Relaxed structures from a DFT study of Rh on Hf's site in HfZrO4 (P-1)

They can include metastable forms and reference structures, such as a clean host or a free molecule. Learned potentials proposed many of the starting structures, and made any amorphous part.

A periodic cell (Hf23O96RhZr24, atomic moments summing to 1 μB), relaxed in r2SCAN with forces of up to 0.12 eV/Å left:
144
Lattice="4.2063 -10.4216 -5.2528 -4.2767 -10.3946 5.2606 -6.9153 -0.0147 -10.4522" pbc="T T T"
Zr -3.583 -10.63 -14.163
O -2.616 -9.181 -12.871
O -4.355 -11.336 -12.267
O -4.295 -6.106 -12.264
Zr -0.948 -10.164 -12.013
Hf -3.157 -12.815 -11.556
Hf -3.135 -7.641 -11.568
O -4.871 -13.903 -11.261
O -4.881 -8.689 -11.26
O -6.684 -16.916 -10.558
O -6.726 -11.716 -10.562
O -1.597 -11.693 -10.588
O -6.703 -6.501 -10.569
O -6.691 -1.285 -10.568
O -2.041 -9.135 -10.328
O -3.928 -17.365 -9.665
O -3.912 -12.168 -9.651
O -3.894 -6.966 -9.653
Rh -5.59 -18.373 -9.549
Hf -5.632 -13.248 -9.367
Hf -5.61 -8.04 -9.371
Hf -0.473 -8.033 -9.377
Hf -5.598 -2.831 -9.366
Zr -2.702 -5.449 -8.952
Zr -7.837 -15.886 -8.913
Zr -2.728 -15.829 -8.927
Zr -7.851 -10.648 -8.923
Zr -2.712 -10.648 -8.943
Zr -7.822 -5.444 -8.93
O -4.462 -14.758 -8.656
O -4.449 -9.556 -8.659
O 0.694 -9.548 -8.67
O -4.428 -4.342 -8.661
O -6.275 -17.064 -7.958
O -1.13 -11.782 -7.966
O -1.115 -6.571 -7.968
O -6.229 -1.385 -7.952
O -6.27 -11.787 -7.95
O -6.234 -6.575 -7.947
O -6.761 -14.288 -7.711
O -1.641 -14.273 -7.735
O -6.754 -9.064 -7.71
O -1.613 -9.066 -7.724
O -6.734 -3.868 -7.714
O -3.444 -16.493 -7.025
O -8.571 -11.291 -7
O -3.435 -11.296 -7.019
O 1.697 -11.304 -7.047
O -8.546 -6.112 -7.011
O -3.419 -6.087 -7.021
Zr -0.032 -10.202 -6.755
Zr -5.183 -15.418 -6.737
Zr -5.161 -10.201 -6.737
Zr -5.143 -4.982 -6.74
Hf -2.287 -18.014 -6.312
Hf -7.4 -12.81 -6.298
Hf -2.273 -12.813 -6.312
Hf -7.337 -7.595 -6.316
Hf -2.249 -7.603 -6.317
O -4.001 -19.08 -6.008
O -9.121 -13.877 -6.01
O -3.995 -13.888 -6.027
O -9.068 -8.705 -5.982
O -3.973 -8.675 -6.029
O 1.175 -8.689 -6.048
O -3.957 -3.458 -6.042
O -0.68 -6.492 -5.35
O -5.847 -16.896 -5.327
O -0.713 -16.901 -5.343
O -5.842 -11.686 -5.331
O -0.701 -11.699 -5.346
O -5.833 -6.486 -5.324
O -6.314 -14.339 -5.097
O -1.175 -14.342 -5.118
O -6.289 -9.122 -5.104
O -1.154 -9.137 -5.114
O -6.27 -3.925 -5.098
O -1.146 -3.93 -5.124
O 2.135 -6.95 -4.455
O -3.033 -17.349 -4.412
O -3.027 -12.152 -4.419
O 2.116 -12.158 -4.436
O -8.16 -12.147 -4.404
O -3.003 -6.948 -4.417
O -2.99 -1.732 -4.438
Hf -4.752 -13.221 -4.126
Hf 0.403 -13.226 -4.148
Hf -4.718 -8.024 -4.123
Hf 0.414 -8.031 -4.15
Hf -4.704 -2.809 -4.137
Zr -1.84 -15.836 -3.702
Zr -7.004 -10.595 -3.703
Zr -1.824 -10.638 -3.706
Zr -1.805 -5.429 -3.712
O -3.573 -14.733 -3.419
O 1.573 -14.748 -3.442
O -8.728 -9.459 -3.42
O -3.551 -9.534 -3.421
O 1.573 -9.542 -3.443
O -3.538 -4.327 -3.427
O -0.256 -16.977 -2.723
O -5.389 -11.75 -2.721
O -0.247 -11.773 -2.734
O -5.35 -6.558 -2.715
O -0.219 -6.569 -2.736
O -0.76 -19.475 -2.481
O -0.733 -14.261 -2.497
O -5.88 -14.248 -2.478
O -0.731 -9.059 -2.496
O -5.856 -9.046 -2.477
O -0.704 -3.855 -2.502
O -2.557 -16.485 -1.78
O -7.699 -11.261 -1.802
O -2.548 -11.291 -1.788
O -2.525 -6.081 -1.79
Zr -4.296 -15.386 -1.501
Zr 0.859 -15.391 -1.53
Zr -4.278 -10.189 -1.504
Zr 0.854 -10.198 -1.524
Zr -4.254 -4.985 -1.503
Zr 0.886 -4.988 -1.533
Hf -1.388 -18.005 -1.074
Hf -6.518 -12.773 -1.08
Hf -1.378 -12.806 -1.082
Hf -1.36 -7.599 -1.083
Hf -1.344 -2.393 -1.078
O -3.097 -13.874 -0.789
O -3.08 -8.672 -0.787
O -3.061 -3.465 -0.796
O -4.942 -11.684 -0.096
O -0.274 -19.497 0.135
O -0.282 -14.359 0.112
O -5.398 -9.125 0.145
O -0.277 -9.138 0.123
O -0.248 -3.927 0.115
O -2.131 -12.145 0.82
O -2.109 -6.942 0.817
Hf -3.844 -13.231 1.111
Hf -3.829 -8.014 1.112
Zr -6.066 -10.625 1.549
O -2.667 -14.739 1.815
O -2.652 -9.512 1.845
O -4.476 -11.758 2.529
Zr -3.397 -10.2 3.741

A periodic cell (Hf23O96RhZr24, charge +2, atomic moments summing to 2.8 μB), relaxed in r2SCAN:
144
Lattice="4.2063 -10.4216 -5.2528 -4.2767 -10.3946 5.2606 -6.9153 -0.0147 -10.4522" pbc="T T T"
Zr -3.605 -10.648 -14.136
O -2.641 -9.248 -12.799
O -4.374 -11.357 -12.265
O -4.248 -6.108 -12.275
Zr -0.993 -10.208 -11.945
Hf -3.168 -12.825 -11.551
Hf -3.155 -7.677 -11.549
O -4.874 -13.908 -11.257
O -4.892 -8.7 -11.254
O -6.658 -16.948 -10.568
O -6.731 -11.73 -10.564
O -1.611 -11.695 -10.566
O -6.696 -6.5 -10.572
O -6.711 -1.273 -10.562
O -2.048 -9.143 -10.297
O -3.998 -17.342 -9.683
O -3.896 -6.972 -9.654
Rh -5.564 -18.352 -9.566
O -3.92 -12.181 -9.641
Hf -5.644 -13.249 -9.373
Hf -5.614 -8.046 -9.382
Hf -0.481 -8.032 -9.378
Hf -5.604 -2.826 -9.37
Zr -2.709 -5.444 -8.963
Zr -7.864 -15.873 -8.931
Zr -2.682 -15.78 -8.903
Zr -7.859 -10.655 -8.937
Zr -2.727 -10.654 -8.92
Zr -7.821 -5.432 -8.945
O -4.464 -14.783 -8.673
O -4.458 -9.561 -8.653
O 0.688 -9.538 -8.671
O -4.422 -4.318 -8.661
O -6.253 -17.182 -8.049
O -1.135 -11.791 -7.954
O -6.227 -6.57 -7.958
O -1.13 -6.569 -7.984
O -6.283 -11.797 -7.943
O -6.225 -1.389 -7.943
O -6.752 -14.312 -7.718
O -1.649 -14.281 -7.734
O -6.754 -9.062 -7.724
O -1.622 -9.069 -7.713
O -6.737 -3.867 -7.714
O -3.462 -16.524 -7.06
O 1.687 -11.311 -7.058
O -8.575 -11.275 -6.999
O -3.445 -11.302 -7.008
O -8.543 -6.109 -7.011
O -3.429 -6.085 -7.03
Zr -0.037 -10.201 -6.753
Zr -5.167 -15.402 -6.729
Zr -5.164 -10.204 -6.741
Zr -5.136 -4.966 -6.744
Hf -7.3 -7.58 -6.372
Hf -2.293 -18.022 -6.31
Hf -7.4 -12.812 -6.304
Hf -2.264 -12.807 -6.3
Hf -2.261 -7.602 -6.319
O -4.018 -19.1 -6.036
O -9.113 -13.875 -6.013
O -3.987 -13.903 -6.029
O -4.004 -8.666 -6.026
O 1.183 -8.703 -6.039
O -9.101 -8.637 -6.011
O -3.961 -3.446 -6.042
O -5.863 -16.899 -5.365
O -0.689 -6.492 -5.358
O -0.715 -16.903 -5.342
O -5.84 -11.682 -5.319
O -0.704 -11.696 -5.342
O -5.87 -6.47 -5.311
O -6.317 -14.325 -5.097
O -1.179 -14.341 -5.124
O -6.339 -9.107 -5.098
O -1.159 -9.133 -5.114
O -6.261 -3.907 -5.093
O -1.162 -3.926 -5.128
O 2.14 -6.949 -4.47
O -3.003 -1.709 -4.455
O -3.05 -17.347 -4.433
O -3.031 -12.156 -4.419
O 2.11 -12.159 -4.436
O -8.193 -12.077 -4.425
O -3.015 -6.941 -4.422
Hf 0.393 -13.222 -4.151
Hf -4.743 -13.236 -4.121
Hf -4.72 -8.019 -4.117
Hf 0.406 -8.032 -4.149
Hf -4.689 -2.805 -4.13
Zr -1.843 -15.836 -3.713
Zr -6.937 -10.632 -3.706
Zr -1.831 -10.635 -3.707
Zr -1.805 -5.429 -3.713
O -3.577 -14.741 -3.423
O 1.573 -14.743 -3.446
O -3.568 -9.535 -3.423
O 1.577 -9.537 -3.435
O -8.819 -9.335 -3.443
O -3.537 -4.32 -3.422
O -0.261 -16.976 -2.725
O -0.257 -11.771 -2.735
O -5.397 -11.748 -2.729
O -5.347 -6.556 -2.708
O -0.208 -6.565 -2.741
O -0.765 -19.477 -2.462
O -0.74 -14.259 -2.508
O -5.885 -14.24 -2.481
O -5.88 -9.051 -2.485
O -0.736 -9.057 -2.502
O -0.691 -3.854 -2.504
O -2.574 -16.492 -1.795
O -2.559 -11.289 -1.787
O -7.722 -11.247 -1.843
O -2.519 -6.08 -1.791
Zr 0.858 -15.381 -1.554
Zr -4.312 -15.382 -1.505
Zr -4.272 -10.177 -1.494
Zr 0.833 -10.207 -1.525
Zr -4.241 -4.991 -1.493
Zr 0.893 -4.995 -1.533
Hf -1.418 -17.995 -1.094
Hf -6.527 -12.766 -1.081
Hf -1.39 -12.807 -1.089
Hf -1.355 -7.597 -1.086
Hf -1.355 -2.393 -1.08
O -3.105 -13.878 -0.792
O -3.079 -8.666 -0.787
O -3.062 -3.466 -0.795
O -4.949 -11.68 -0.101
O -0.288 -14.375 0.101
O -5.402 -9.118 0.148
O -0.284 -9.144 0.117
O -0.24 -3.921 0.108
O -0.217 -19.468 0.197
O -2.14 -12.153 0.82
O -2.105 -6.938 0.816
Hf -3.858 -13.229 1.099
Hf -3.825 -8.009 1.111
Zr -6.072 -10.616 1.548
O -2.667 -14.747 1.806
O -2.656 -9.515 1.84
O -4.476 -11.754 2.525
Zr -3.412 -10.225 3.721

A periodic cell (Hf23O96RhZr24, charge +4, atomic moments summing to 2.8 μB), relaxed in r2SCAN with forces of up to 0.17 eV/Å left:
144
Lattice="4.2063 -10.4216 -5.2528 -4.2767 -10.3946 5.2606 -6.9153 -0.0147 -10.4522" pbc="T T T"
Zr -3.63 -10.717 -14.176
O -2.37 -9.274 -12.881
O -4.311 -11.316 -12.276
O -4.26 -6.068 -12.266
Zr -0.857 -10.355 -11.773
Hf -3.159 -12.846 -11.547
Hf -3.165 -7.588 -11.502
O -4.878 -13.887 -11.279
O -4.809 -8.719 -11.264
O -6.714 -16.849 -10.665
O -6.722 -11.712 -10.57
O -6.68 -6.492 -10.567
O -6.713 -1.245 -10.558
O -1.601 -11.75 -10.507
O -2.051 -9.164 -10.31
Rh -5.756 -18.184 -9.682
O -3.925 -12.174 -9.651
O -3.896 -6.94 -9.674
O -4.081 -17.368 -9.644
Hf -5.646 -13.233 -9.381
Hf -5.608 -8.042 -9.375
Hf -0.489 -8.033 -9.372
Hf -5.576 -2.815 -9.355
Zr -7.933 -15.799 -8.952
Zr -2.684 -15.781 -8.9
Zr -2.735 -10.658 -8.9
Zr -7.846 -10.645 -8.944
Zr -7.802 -5.43 -8.943
Zr -2.692 -5.42 -8.945
O -4.475 -14.79 -8.692
O 0.68 -9.534 -8.671
O -4.452 -9.547 -8.646
O -4.405 -4.298 -8.644
O -5.405 -19.662 -8.444
O -6.378 -17.167 -8.114
O -1.134 -6.573 -7.986
O -6.285 -11.784 -7.947
O -1.134 -11.806 -7.939
O -6.229 -6.579 -7.946
O -6.197 -1.406 -7.905
O -6.755 -14.294 -7.727
O -1.65 -14.305 -7.739
O -6.757 -9.058 -7.721
O -1.629 -9.073 -7.713
O -6.737 -3.886 -7.708
O -3.506 -16.572 -7.095
O 1.69 -11.309 -7.061
O -8.587 -11.281 -7.022
O -3.449 -11.306 -7.006
O -8.569 -6.138 -6.993
O -3.436 -6.092 -7.034
Zr -0.048 -10.209 -6.757
Zr -5.168 -15.378 -6.745
Zr -5.158 -10.198 -6.748
Zr -5.135 -4.975 -6.737
Hf -7.312 -7.603 -6.367
Hf -2.29 -18.033 -6.313
Hf -7.4 -12.804 -6.308
Hf -2.246 -12.81 -6.31
Hf -2.262 -7.604 -6.318
O 1.159 -8.695 -6.051
O -3.987 -19.156 -6.009
O -9.104 -13.858 -5.995
O -3.964 -13.927 -6.043
O -4.019 -8.658 -6.026
O -3.952 -3.454 -6.03
O -9.121 -8.677 -5.935
O -5.854 -16.893 -5.381
O -0.718 -16.91 -5.359
O -0.691 -6.492 -5.355
O -5.791 -11.71 -5.331
O -0.693 -11.697 -5.341
O -5.912 -6.494 -5.3
O -6.309 -14.321 -5.104
O -1.174 -14.348 -5.141
O -6.366 -9.14 -5.086
O -1.16 -9.133 -5.111
O -6.253 -3.925 -5.094
O -1.161 -3.919 -5.128
O -3.062 -17.345 -4.458
O -3.024 -1.689 -4.474
O -3.007 -12.168 -4.429
O 2.104 -12.163 -4.445
O -8.181 -12.015 -4.433
O -3.022 -6.941 -4.422
Hf 0.368 -13.219 -4.167
Hf 0.413 -8.023 -4.153
Hf -4.699 -13.268 -4.138
Hf -4.717 -8.017 -4.121
Hf -4.679 -2.834 -4.107
Zr -1.847 -15.843 -3.739
Zr -6.774 -10.719 -3.72
Zr -1.827 -10.629 -3.712
Zr -1.794 -5.438 -3.712
O 1.589 -14.729 -3.465
O -3.574 -14.758 -3.43
O -3.577 -9.539 -3.423
O 1.64 -9.502 -3.432
O -3.524 -4.336 -3.417
O -0.277 -16.968 -2.755
O -5.327 -11.79 -2.73
O -0.232 -11.754 -2.736
O -5.36 -6.572 -2.708
O -0.194 -6.557 -2.735
O -0.764 -19.479 -2.476
O -5.877 -14.256 -2.484
O -0.747 -14.241 -2.537
O -5.898 -9.081 -2.493
O -0.703 -9.054 -2.508
O -0.704 -3.846 -2.503
O -7.66 -11.262 -1.877
O -2.592 -16.489 -1.828
O -2.546 -11.278 -1.795
O -2.512 -6.094 -1.796
Zr 0.854 -15.325 -1.607
Zr -4.306 -15.389 -1.504
Zr -4.25 -10.172 -1.484
Zr 0.855 -10.201 -1.533
Zr -4.231 -5.006 -1.497
Zr 0.875 -4.967 -1.514
Hf -1.471 -17.994 -1.142
Hf -6.499 -12.81 -1.06
Hf -1.39 -12.793 -1.096
Hf -1.336 -7.593 -1.089
Hf -1.36 -2.4 -1.095
O -3.1 -13.878 -0.792
O -3.052 -8.675 -0.78
O -3.062 -3.467 -0.801
O -4.952 -11.677 -0.099
O -0.297 -14.336 0.086
O -5.386 -9.115 0.141
O -0.238 -9.128 0.105
O -0.228 -3.906 0.118
O -0.323 -19.367 0.201
O -2.157 -17.295 0.758
O -2.149 -12.117 0.803
O -2.097 -6.922 0.809
Hf -3.865 -13.202 1.088
Hf -3.818 -7.991 1.1
Zr -6.08 -10.605 1.543
O -2.684 -14.699 1.829
O -2.631 -9.476 1.861
O -4.478 -11.745 2.52
Zr -3.416 -10.236 3.689

A periodic cell (Hf23O96RhZr24, charge -5), relaxed in r2SCAN:
144
Lattice="4.2063 -10.4216 -5.2528 -4.2767 -10.3946 5.2606 -6.9153 -0.0147 -10.4522" pbc="T T T"
Zr -3.516 -10.563 -14.198
O -2.646 -9.193 -12.807
O -4.35 -11.346 -12.272
O -4.382 -6.171 -12.277
Zr -0.949 -10.174 -12.005
Hf -3.147 -12.811 -11.558
Hf -3.1 -7.612 -11.575
O -4.845 -13.891 -11.234
O -4.868 -8.683 -11.246
O -6.708 -11.667 -10.557
O -1.574 -11.696 -10.58
O -6.698 -6.507 -10.59
O -6.622 -1.328 -10.558
O -2.02 -9.125 -10.302
O -4.137 -16.469 -10.23
O -3.899 -12.112 -9.669
O -3.881 -6.945 -9.656
Hf -5.611 -8.022 -9.352
Hf -0.446 -8.027 -9.365
Hf -5.579 -2.831 -9.359
Hf -5.611 -13.222 -9.327
Rh -4.208 -18.096 -9.023
Zr -7.812 -5.48 -8.975
Zr -7.792 -15.905 -8.92
Zr -2.767 -15.86 -8.892
Zr -7.85 -10.61 -8.92
Zr -2.686 -10.633 -8.944
Zr -2.688 -5.45 -8.928
O 0.7 -9.577 -8.693
O -4.398 -9.514 -8.66
O -4.401 -4.332 -8.642
O -4.405 -14.58 -8.496
O -1.105 -11.76 -7.976
O -6.187 -6.508 -7.992
O -6.234 -11.742 -7.95
O -1.093 -6.572 -7.946
O -6.209 -1.394 -7.937
O -6.327 -16.852 -7.785
O -6.717 -9.046 -7.753
O -6.781 -14.217 -7.688
O -1.578 -14.222 -7.708
O -1.582 -9.055 -7.715
O -6.74 -3.872 -7.715
O -8.655 -6.289 -7.314
O 1.717 -11.293 -7.05
O -8.574 -11.327 -7.037
O -3.398 -11.279 -7.019
O -3.392 -6.081 -7.008
O -3.339 -16.276 -6.811
Zr -5.159 -10.179 -6.757
Zr -0.009 -10.197 -6.754
Zr -5.193 -15.385 -6.704
Zr -5.171 -5.016 -6.723
Hf -2.337 -17.987 -6.423
Hf -7.392 -12.777 -6.294
Hf -2.259 -12.802 -6.297
Hf -2.236 -7.604 -6.302
O -9.099 -8.768 -6.193
O 1.116 -8.644 -6.079
Hf -7.523 -7.595 -6.148
O -4.01 -19.068 -6.012
O -9.086 -13.906 -5.989
O -3.99 -13.802 -5.977
O -3.922 -8.675 -6.042
O -3.927 -3.482 -6.032
O -0.714 -16.901 -5.372
O -5.81 -16.905 -5.259
O -5.817 -11.712 -5.337
O -0.678 -11.692 -5.345
O -5.72 -6.505 -5.323
O -0.671 -6.483 -5.344
O -6.186 -9.208 -5.171
O -6.297 -14.354 -5.077
O -1.141 -14.333 -5.086
O -1.155 -9.144 -5.111
O -6.24 -3.906 -5.106
O -1.107 -3.934 -5.118
O -2.997 -17.392 -4.399
O -8.129 -12.162 -4.384
O -2.992 -12.152 -4.386
O 2.147 -12.128 -4.448
O -2.98 -6.962 -4.405
O 2.109 -6.966 -4.428
O -2.959 -1.758 -4.413
Hf 0.43 -8.034 -4.157
Hf -4.737 -13.209 -4.12
Hf 0.456 -13.239 -4.124
Hf -4.761 -8.004 -4.144
Hf -4.695 -2.822 -4.137
Zr -1.815 -15.865 -3.704
Zr -6.986 -10.562 -3.674
Zr -1.805 -10.636 -3.697
Zr -1.8 -5.429 -3.718
O 1.577 -9.553 -3.454
O -3.551 -14.734 -3.419
O 1.624 -14.713 -3.436
O -3.523 -9.545 -3.446
O -3.517 -4.324 -3.433
O -8.721 -9.661 -3.346
O -0.252 -16.993 -2.777
O -5.355 -11.763 -2.709
O -0.217 -11.793 -2.726
O -0.229 -6.576 -2.749
O -5.269 -6.541 -2.693
O -0.771 -19.454 -2.577
O -5.856 -14.256 -2.468
O -5.785 -9.078 -2.491
O -0.709 -9.072 -2.505
O -0.693 -3.854 -2.504
O -0.677 -14.303 -2.448
O -2.576 -16.509 -1.808
O -2.508 -11.301 -1.778
O -2.508 -6.056 -1.811
O -7.64 -11.271 -1.718
Zr 0.965 -15.475 -1.462
Zr -4.257 -15.394 -1.504
Zr -4.251 -10.197 -1.52
Zr 0.901 -10.186 -1.523
Zr -4.257 -4.982 -1.5
Zr 0.904 -4.984 -1.543
Hf -1.343 -18.024 -1.059
Hf -6.5 -12.786 -1.064
Hf -1.312 -12.828 -1.066
Hf -1.353 -7.593 -1.118
Hf -1.312 -2.373 -1.069
O -3.075 -8.663 -0.858
O -3.058 -13.88 -0.792
O -3.027 -3.463 -0.789
O 0.005 -16.771 -0.194
O -4.912 -11.693 -0.096
O -0.522 -19.66 -0.037
O -5.399 -9.135 0.088
O -0.276 -9.108 0.106
O -0.224 -3.92 0.095
O -0.242 -14.278 0.185
O -2.143 -6.92 0.69
O -2.103 -12.156 0.814
Hf -3.812 -13.229 1.111
Hf -3.845 -8.015 1.057
Zr -6.035 -10.618 1.529
O -2.695 -9.563 1.714
O -2.652 -14.736 1.815
O -4.482 -11.776 2.512
Zr -3.41 -10.138 3.745

A periodic cell (Hf23O96RhZr24, charge -4, atomic moments summing to 1 μB), relaxed in r2SCAN:
144
Lattice="4.2063 -10.4216 -5.2528 -4.2767 -10.3946 5.2606 -6.9153 -0.0147 -10.4522" pbc="T T T"
Zr -3.523 -10.569 -14.191
O -2.635 -9.203 -12.809
O -4.354 -11.345 -12.276
O -4.396 -6.185 -12.284
Zr -0.936 -10.175 -12.008
Hf -3.152 -12.805 -11.564
Hf -3.11 -7.624 -11.58
O -4.858 -13.875 -11.245
O -4.868 -8.701 -11.239
O -6.715 -11.675 -10.557
O -1.575 -11.704 -10.577
O -6.703 -6.517 -10.592
O -6.622 -1.322 -10.554
O -4.19 -16.384 -10.357
O -2.017 -9.129 -10.301
O -3.906 -12.112 -9.677
O -3.894 -6.947 -9.662
Hf -5.606 -8.036 -9.358
Hf -0.448 -8.035 -9.371
Hf -5.593 -2.84 -9.356
Hf -5.618 -13.218 -9.336
Rh -4.432 -18.083 -9.185
Zr -2.808 -15.863 -8.973
Zr -7.821 -5.489 -8.997
Zr -7.816 -15.91 -8.928
Zr -7.85 -10.62 -8.913
Zr -2.691 -10.643 -8.943
Zr -2.69 -5.462 -8.93
O 0.713 -9.56 -8.671
O -4.408 -9.526 -8.647
O -4.408 -4.339 -8.637
O -4.409 -14.581 -8.508
O -1.115 -11.781 -7.968
O -6.214 -6.522 -7.976
O -6.247 -11.744 -7.95
O -1.102 -6.583 -7.95
O -6.211 -1.401 -7.938
O -6.348 -16.87 -7.805
O -1.612 -14.264 -7.717
O -6.782 -14.228 -7.683
O -1.591 -9.072 -7.714
O -6.719 -9.042 -7.73
O -6.747 -3.886 -7.713
O -8.706 -6.411 -7.398
O -3.492 -16.514 -7.035
O -8.571 -11.321 -7.019
O -3.421 -11.316 -7.022
O 1.706 -11.308 -7.047
O -3.411 -6.103 -7.017
Zr -5.227 -15.399 -6.723
Zr -5.162 -10.192 -6.737
Zr -0.019 -10.207 -6.747
Zr -5.162 -5.008 -6.73
Hf -2.293 -18.01 -6.363
Hf -7.402 -12.79 -6.292
Hf -2.261 -12.825 -6.299
Hf -2.241 -7.615 -6.309
Hf -7.464 -7.564 -6.247
O 1.112 -8.665 -6.064
O -3.976 -19.102 -5.992
O -9.09 -13.916 -5.985
O -3.948 -13.911 -5.956
O -9.017 -8.778 -5.972
O -3.935 -8.691 -6.035
O -3.924 -3.5 -6.021
O -0.724 -16.904 -5.379
O -5.823 -16.913 -5.27
O -5.812 -11.735 -5.339
O -0.684 -11.709 -5.343
O -5.77 -6.527 -5.328
O -0.686 -6.494 -5.347
O -6.303 -14.361 -5.077
O -1.137 -14.344 -5.087
O -6.204 -9.211 -5.125
O -1.17 -9.157 -5.109
O -6.243 -3.914 -5.11
O -1.11 -3.938 -5.113
O -3.021 -17.341 -4.437
O -8.136 -12.175 -4.384
O -3.011 -12.158 -4.407
O 2.146 -12.14 -4.446
O -3 -6.962 -4.421
O 2.086 -6.962 -4.435
O -2.964 -1.758 -4.409
Hf 0.417 -8.047 -4.155
Hf 0.461 -13.255 -4.116
Hf -4.732 -13.242 -4.119
Hf -4.747 -8.029 -4.135
Hf -4.7 -2.823 -4.136
Zr -1.802 -15.852 -3.68
Zr -1.808 -10.659 -3.698
Zr -6.975 -10.623 -3.666
Zr -1.807 -5.438 -3.725
O -3.538 -14.726 -3.386
O 1.635 -14.725 -3.413
O -3.533 -9.551 -3.43
O 1.574 -9.554 -3.448
O -3.526 -4.327 -3.43
O -8.67 -9.632 -3.318
O -0.265 -17.002 -2.776
O -0.241 -6.581 -2.751
O -5.353 -11.783 -2.706
O -0.224 -11.805 -2.726
O -5.335 -6.565 -2.712
O -5.861 -14.272 -2.465
O -5.819 -9.08 -2.474
O -0.719 -9.087 -2.506
O -0.702 -3.858 -2.504
O -0.672 -14.315 -2.441
O -2.592 -16.529 -1.811
O -2.522 -11.327 -1.789
O -2.541 -6.097 -1.848
O -7.655 -11.317 -1.734
Zr -4.26 -15.4 -1.494
Zr -4.252 -10.212 -1.513
Zr 0.891 -10.196 -1.524
Zr -4.258 -4.986 -1.514
Zr 0.899 -4.99 -1.546
Zr 1.013 -15.51 -1.441
Hf -1.361 -18.031 -1.056
Hf -6.497 -12.802 -1.052
Hf -1.312 -12.845 -1.065
Hf -1.358 -7.602 -1.128
Hf -1.311 -2.373 -1.067
O -3.057 -13.892 -0.772
O -3.061 -8.708 -0.823
O -3.023 -3.487 -0.784
O -0.01 -16.777 -0.197
O -4.918 -11.692 -0.086
O -0.505 -19.648 -0.016
O -5.385 -9.132 0.117
O -0.279 -9.113 0.117
O -0.228 -3.925 0.093
O -0.248 -14.281 0.195
O -2.172 -6.882 0.632
O -2.121 -12.128 0.817
Hf -3.819 -13.225 1.122
Hf -3.826 -8.013 1.079
Zr -6.032 -10.625 1.555
O -2.654 -14.727 1.825
O -2.633 -9.48 1.824
O -4.47 -11.766 2.531
O -4.956 -9.044 2.703
Zr -3.374 -10.109 3.8

A periodic cell (Hf11O48RhZr12, charge -2, atomic moments summing to 0.9 μB), relaxed in r2SCAN with forces of up to 0.12 eV/Å left:
72
Lattice="-6.0065 5.1987 -5.2178 -6.0416 -5.2094 -5.2139 -3.3502 0.0228 10.493" pbc="T T T"
O -8.511 -0.917 -7.01
Zr -10.219 0.186 -6.769
Hf -7.301 -2.424 -6.266
Hf -7.322 2.825 -6.297
O -9.035 1.728 -6.035
O -10.944 -1.268 -5.327
O -6.453 -4.032 -5.224
O -11.367 1.294 -5.084
O -6.263 1.334 -5.091
O -8.141 -1.757 -4.383
O -8.088 3.479 -4.413
Hf -9.843 -2.82 -4.132
Hf -9.812 2.397 -4.119
Zr -12.062 -0.212 -3.684
Zr -6.922 -0.236 -3.734
Rh -4.395 -2.796 -3.378
O -8.653 0.884 -3.42
O -10.472 -1.36 -2.72
O -5.322 3.845 -2.722
O -5.418 -1.201 -2.645
O -10.958 1.355 -2.476
O -5.833 1.393 -2.486
O -5.912 -3.873 -2.432
O -12.762 -0.874 -1.757
O -7.688 -0.879 -1.771
O -2.516 -0.867 -1.783
O -7.627 4.344 -1.774
Zr -9.384 0.23 -1.504
Zr -4.25 0.251 -1.505
Zr -14.507 0.274 -1.442
Hf -6.487 -2.369 -1.061
Hf -6.47 2.837 -1.082
O -8.209 -3.453 -0.807
O -8.193 1.76 -0.801
O -3.09 1.791 -0.829
O -10.028 -1.295 -0.107
O -4.894 -1.267 -0.085
O -10.489 1.254 0.144
O -5.394 1.278 0.129
O -7.214 -1.76 0.846
O -7.201 3.443 0.839
O -12.301 -1.825 0.861
Hf -8.955 -2.838 1.1
Hf -8.944 2.393 1.11
Zr -0.86 -0.163 1.476
Zr -11.136 -0.266 1.554
Zr -6.035 -0.219 1.552
O -12.902 0.642 1.742
O -7.812 -4.382 1.753
O -7.778 0.861 1.794
O -2.662 0.86 1.782
O -9.535 -1.373 2.512
O -4.448 -1.356 2.516
O -9.558 3.842 2.548
O -10.087 -3.831 2.714
O -4.951 1.361 2.734
O -10.077 1.358 2.769
O -6.729 -0.82 3.495
Zr -3.357 0.21 3.711
Zr -8.5 0.23 3.758
Hf -5.667 -2.418 4.213
Hf -5.577 2.817 4.15
O -7.314 -3.451 4.268
O -7.304 1.764 4.436
O -3.994 -1.27 5.143
O -9.282 -1.124 5.088
O -9.078 3.931 5.166
O -4.481 1.266 5.329
O -6.226 -1.817 6.153
Hf -8.036 2.411 6.36
Zr -5.132 -0.22 6.772
O -6.89 0.856 7.039
